{"compound": "layer of sphalerite-structure Ga3InN4 20 micrometres thick containing 5 × 10¹⁵ dopants per cubic centimetre", "method": "GGA-PBEsol", "energy relative to the constituent binaries [meV per atom]": 49.4}
{"compound": "GaIn3As4 at +1.2% strain", "method": "GGA-PBEsol", "energy relative to the constituent binaries [meV per atom]": 13.2}